According to revPBE, the (110) surface of B2 CoFe [Pm-3m] (10.0 Å film) (remark: doubtful: it includes the strain energy of another functional's geometry) has a γ<sub>surf</sub> of 2.46 J m-2.
At the PBEsol level, orthorhombic ZrZn<sub>2</sub>Cu<sub>4</sub>GeS<sub>8</sub> [Amm2, No. 38] shows a mean Ge–neighbor distance (4 nearest neighbors) of 2.286 Å.